DFT results

r²SCAN+rVV10 with HSE06 band edges run on P-3m1 Zr5Te6(10-10) on P63/mmc YCuO2(10-10) (remark: this method failed a lab check: a barrier's change between two metals on one substrate) finished: electron barrier = 1.33 eV, hole barrier = 2.60 eV
r²SCAN+rVV10 with HSE06 band edges run on Sn(100) on top of SrO-ended cubic perovskite-type SrTiO3(001) finished: electron barrier = 0.681 eV